First-principles data

When the reaction Mo(N(CH3)2)4(g) + SiH2Cl2(g) → Mo(N(CH3)2)3(SiHCl2)(g) + HN(CH3)2(g) is calculated with transition-state theory with Eckart tunneling on PBE0-D3(BJ)//ωB97X-D3(BJ) (remark: not checked against measurements; part of the path wasn't followed, so the barrier may be higher), the log10 of the high-pressure-limit rate constant (cm³ molecule⁻¹ s⁻¹) at 100 °C is -26.9, the log10 of the high-pressure-limit rate constant (cm³ molecule⁻¹ s⁻¹) at 200 °C is -24.4, the log10 of the high-pressure-limit rate constant (cm³ molecule⁻¹ s⁻¹) at 300 °C is -22.7 and the log10 of the high-pressure-limit rate constant (cm³ molecule⁻¹ s⁻¹) at 400 °C is -21.5. We ran rev-vdW-DF2 on the N adatom on Ti(0001) (N at its most stable site, 1.9 atoms/nm²) (remark: this method missed its lab check on pure metals; magnetic, but relaxed without spin) and found that its energy change on dissociating gaseous NH3 into one N adatom and 3/2 H2(g) (negative if energy is released) is -2.26 eV. When initially bare cubic TaN(100), after adsorbing 20.8 H per nm² (0.77 nm² cell) is calculated with r2SCAN+rVV10 (remark: a rebuilt layer, which a real surface needn't reach; r2SCAN+rVV10's magnetism here may be an artefact; the slab may be too thin; the starting surface has a lower form), the mean Bader charge before modification of surface Ta bonded to 4 H of the added atoms is 1.90 e, the ⟨q_Bader⟩ after modification, surface Ta coordinated by 4 added H is 1.87 e, the mean Ta–N back-bond length before modification, for back bonds that stay intact, surface Ta bonded to 4 of the added H is 2.220 Å and the final mean length of surviving Ta–N back bonds at surface Ta coordinated by 4 added H is 2.347 Å. When the etch step (*C)2(*CH)CH + NF2(g) → (*C)2(*CH)C• + NHF2(g) (NF2• taking H) on diamond(100)-(2×1), with one H on each dimer atom (1.01 nm² cell) is calculated with transition-state theory on RPBE//r2SCAN+rVV10 (remark: r2SCAN+rVV10 missed its lab check on barriers; semilocal DFT tends to lower or remove radicals' barriers; the products lie above the transition state), the log10 reaction rate (s⁻¹ per free site, from gas, 1 Torr, 25 °C) is -16.9, the log10 reaction rate (s⁻¹ per free site, from gas, 1 Torr, 250 °C) is -8.6 and the log10 reaction rate (s⁻¹ per free site, from gas, 1 Torr, 600 °C) is -4.0. We ran r2SCAN+rVV10 on O3 adsorbed on fluorinated anatase TiO2(001), with 4.7 terminal F per nm² (coverage 0.78 per nm², intact) (remark: the real surface's reconstruction is left out) and found that its Bader net charge on the adsorbed molecule or its fragments is -0.01 e and its adsorption-induced vacuum level shift is -0.40 eV. We ran r2SCAN meta-GGA on an O atom (bonded to 3 Ga; 2.98 Å from the defect) at an O vacancy (charge +2; the missing O was bonded to 3 Ga; nearest metals Ga at 2.2 Å, Ga at 2.5 Å, Ga at 2.6 Å, Ga at 3.1 Å and Zn at 3.1 Å) in amorphous Ga-Zn-O with Ga:Zn = 5:1 (remark: such values missed their lab check; a learned potential made the glass) and found that its ¹⁷O QCC (C_Q) is 6.13 MHz and its asymmetry parameter η of the electric field gradient tensor is 0.57. When the ligand transfer F* + Zn(C2H5)2 → C2H5* + ZnF(C2H5), which hands C2H5 to a top Al atom (originally bonded to 2 O and 2 F) on amorphous-phase Al2O3, θ(F) = 7.2 nm⁻² (in-plane supercell area: 1.11 nm2) is calculated with r2SCAN+rVV10 (remark: not checked against measurements; one patch of a glass that a learned potential made; the surface is metastable, as it has a lower form), the relative energy of the most stable bound configuration found, referenced to the separated reactants is -1.38 eV and the energy change from the most tightly bound state found to the separated products is 2.04 eV. When solute Ta atoms in Pd2Si (space group P-62m, hexagonal) (chemical-potential range limited by precipitation of the pure elements or by vacancies forming spontaneously, without other compounds as competing phases) is calculated with optB86b-vdW on r2SCAN geometries (remark: the same calculation in r2SCAN missed its lab check), the equilibrium activation energy for diffusion by the Pd vacancy mechanism, relative to its most stable site (Pd-rich limit) is 4.54 eV and the equilibrium E_a for Pd-vacancy-assisted diffusion from the ground-state site, Si-rich is 2.05 eV. We ran LAK with a full core hole on r2SCAN geometries on an O atom (neighbours Ga at 1.85 Å (which has 4 O), Zn at 1.90 Å (4 O), In at 2.17 Å (6 O)) in non-crystalline In–Ga–Zn oxide with [In]:[Ga]:[Zn] = 3:2:1 (defect-free quenched configuration #4, spectral broadening 1 eV, measured ZnO peak used as the energy calibration standard) (remark: not checked against measurements; a learned potential made the glass) and found that its O K-edge XAS peak cross-section (1st of 3 peaks) is 0.96 Mb, its oxygen K-edge photoabsorption cross section at peak 2 of 3 is 0.66 Mb and its O K-edge NEXAFS cross section at the 3rd of 3 maxima is 0.78 Mb. We ran r2SCAN+rVV10 on a substrate-free Hf0.5Zr0.5O2 film 8 cation layers thick, cut parallel to the (011) plane of the monoclinic P21/c crystal (Hf planes alternating with Zr planes, HCl coverage: 1 per 38 Å² cell on each face) (remark: not checked against measurements; sensitive to the arrangement of H) and found that its mean bond length of Cl bound to 1 cation (at the face with the higher vacuum level) is 2.40 Å, its mean Bader charge of Cl bound to 1 cation (at the face with the higher vacuum level) is -0.68 e, its average metal–oxygen bond distance for O bonded to 3 cations on the side with the higher vacuum level is 2.10 Å, its average Bader charge of 3-fold cation-coordinated oxygen at the higher-vacuum-level surface is -1.31 e, its average bond length of 2-fold cation-coordinated OH at the termination with the higher vacuum level is 2.19 Å and its mean QTAIM charge of OH bonded to 2 cations at the surface with the higher vacuum energy level is -0.67 e. We ran r2SCAN meta-GGA on a Ga dangling bond (backed by three N) with added SH near the interface of Al2O3 on Al0.25Ga0.75N(0001) (Ga-face Al0.25Ga0.75N(0001)/Al2O3, interface no. 1, 0.8 Å on the Al0.25Ga0.75N side) (remark: one site in one model; the site was built around H, so may be tight; a lower structure may be missing; its depth differs with its charge; not checked against measurements) and found that its binding energy (positive if bound) relative to a free SH radical, charge 0 before and after is 1.81 eV, its ΔE_b (positive if bound) vs. free •SH, E_F = (E_VBM + E_CBM)/2 of Al0.25Ga0.75N is 0.95 eV and its ΔE_b (positive if bound) relative to a free SH radical for E_F = E_CBM(Al0.25Ga0.75N) is 1.73 eV. We ran HSE06 on r2SCAN geometries on an O atom (bonded to 3 Ga at 1.84 to 1.92 Å) in amorphous In-Ga-O with In:Ga = 1:5 (undefected host, quenched structure no. 6) (remark: such values missed their lab check; a learned potential made the glass) and found that its ¹⁷O QCC (C_Q) is 6.56 MHz. When an O atom (bonded to 4 Zn; 2.91 Å from the defect) at an O vacancy holding one H (charge -1; as H on metal; the missing O was bonded to 2 In and 1 Zn; nearest metals Zn at 1.9 Å, In at 2.1 Å, In at 2.2 Å, Zn at 2.6 Å and Zn at 2.9 Å) in amorphous In-Zn-O with In:Zn = 1:3 is calculated with r2SCAN meta-GGA (remark: such values missed their lab check; a learned potential made the glass; it may ionize in a larger cell; metals trap two of the electrons, and in HSE06 such forms are almost never as stable as charge +1), the ¹⁷O QCC (C_Q) is -2.73 MHz and the asymmetry parameter η of the electric field gradient tensor is 0.27. When a single Zr adatom on TiN(111), with a full layer of O in the places of the next N is calculated with r2SCAN+rVV10 (remark: this method missed its lab check on metal adatoms; an idealized termination), the ΔE_ads from the free atom (negative = exothermic) is -6.079 eV. When the etch step (*O)3Si(NH2) + HCl(g) → (*O)3SiCl + NH3(g) (HCl replacing NH2) on α-cristobalite SiO2(101) with 4.9 NH2 per nm² (1.63 nm² cell) is calculated with HSE06-D3(BJ)//r2SCAN+rVV10 (remark: r2SCAN+rVV10 missed its lab check on barriers; a higher saddle may lie on the way; a lower path may exist; the saddle covers only a later part of the step; the saddle covers only part of the step; the surface is metastable, as it has a lower form), the E(TS) − E(adsorbed products) is 1.04 eV. When gaseous Mg(OH)(OtBu) (name: (tert-butoxo)(hydroxo)magnesium) is calculated with G0W0@ωB97X-D3(BJ)//ωB97X-D3(BJ) (remark: not checked against measurements), the negative of the energy of occupied level 2 relative to vacuum, counted from the highest, degenerate levels grouped is 11.0 eV, the negative of the energy of occupied level 3 relative to vacuum, counted from the highest, degenerate levels grouped is 12.2 eV, the negative of the energy of occupied level 4 relative to vacuum, counted from the highest, degenerate levels grouped is 12.9 eV, the negative of the energy of occupied level 5 relative to vacuum, counted from the highest, degenerate levels grouped is 13.0 eV, the negative of the energy of occupied level 6 relative to vacuum, counted from the highest, degenerate levels grouped is 13.8 eV and the negative of the energy of occupied level 7 relative to vacuum, counted from the highest, degenerate levels grouped is 15.1 eV. When an O atom (bonded to 1 Ga and 3 Zn; 2.44 Å from the defect) at an O vacancy with one H 2.4 Å away (charge -1; as H on metal; the missing O was bonded to 3 In and 1 Ga; the metals nearest to the vacant site are Ga at 1.4 Å, In at 1.9 Å, In at 2.1 Å, In at 2.5 Å and Ga at 3.4 Å) in amorphous InGaZnO4 is calculated with LAK on r2SCAN geometries (remark: such values missed their lab check; a learned potential made the glass; it may ionize in a larger cell; metals trap two of the electrons, and in HSE06 such forms are almost never as stable as charge +1), the ¹⁷O QCC (C_Q) is -3.15 MHz. We ran r2SCAN+rVV10 on a neutral S atom on Si's site in Si(001)-(2×1):H at −3.0% in-plane strain (computational cell spanning 2.22 nm^2) (remark: a carrier lies partly on the slab's underside; includes a rearrangement of the surface; the dopant has lost some of that site's bonds) and found that its mean length of the S atom's bonds to the host (in the third atomic layer (between the dimer rows)) is 2.16 Å and its mean length of the S atom's bonds to the host (in the fourth atomic layer (between the dimer rows)) is 2.17 Å. We ran RPBE on r2SCAN+rVV10 geometries on wurtzite Al0.67Sc0.33N(0001) grown on Pt(111) and capped with Pd(111), under short-circuit conditions (8 cation planes thick, ordered alloy with zigzag chains of the rarer cation, fcc Pt and fcc Pd strained to fit the film, abrupt single-domain model, polarized away from the top interface) (remark: the same calculation in HSE06 missed its lab check) and found that its E_C − E_F at the interface that the polarisation points away from is 1.83 eV, its n-type Schottky barrier with polarisation pointing towards the interface is 1.91 eV, its Schottky barrier for holes Φ_Bp (P away from the contact) is 1.13 eV and its φ_Bp at the interface where P points from the film into the electrode is 1.04 eV. We ran DD-PBE0 on HSE06 geometries on the complex formed by a B substitutional on Al and a missing N atom (B(Al)–v(N)) in 2H-AlN (charge +2, spin 1/2, about Cs symmetry, nucleus: Al with 3 N at 1.82 to 1.83 Å, 3.45 Å from the atom with the most spin) and found that its ²⁷Al C_Q is 27.8 MHz and its spin-up minus spin-down electron count in the atom's Voronoi cell is 0.137 electrons. We ran HSE06 hybrid DFT on a •As≡Ga2Al dangling bond with an added H, near the Al2O3/GaAs(001) interface with As termination (site in GaAs, distance to interface 2 = 1.0 Å, lower (001) face with As termination, next to Al2O3) (remark: one site in one model; a lower structure may be missing; not checked against measurements) and found that its energy cost of removing the bound H as a free atom with the Fermi energy at the valence band edge E_v of GaAs is 1.57 eV, its binding energy with respect to free atomic hydrogen for a mid-gap Fermi level in GaAs (positive means favourable) is 1.82 eV and its binding energy relative to an isolated H atom with the Fermi level at the conduction band minimum of GaAs (positive = bound) is 2.12 eV. We ran B2GP-PLYP-D3(BJ)//ωB97X-D3(BJ) on the gas-phase dissociative electron attachment e⁻ + Co(CO)(NO)(NMe3) → Co(CO)(NO)⁻ + NMe3 (remark: not checked against measurements) and found that its thermodynamic energy threshold E_thr at 0 K is -0.50 eV. We ran HSE06-D3(BJ)//r2SCAN+rVV10 on the ligand transfer Cl* + Hacac → acac* + HCl, which hands acac to a top Zn atom (originally bonded to 4 Cl) on δ-ZnCl2(100) (1.82 nm² cell) (remark: not checked against measurements; the product has a lower form) and found that its energy of the separated products relative to the separated reactants is 0.91 eV and its product desorption energy is 0.32 eV. When Ca on Al's site in In3AlAs4 (space group P-43m) (an ordered alloy) is calculated with HSE06 hybrid DFT (remark: a further charge may be stable; not checked against measurements), the q_max (stable charge states) is 0.00 e and the minimum stable charge q_min is -1 e.